Computed values

r2SCAN+rVV10 run on chlorine-passivated silicon (110) surface, neutral N atom on Si's site, 1.25 nm² slab cell (remark: includes the strain of a crowded layer) finished: average bond length between a N atom in the sixth atomic layer and its host neighbors = 1.85 Å, average length of the N–host bonds at a top-layer site lacking its Cl = 1.81 Å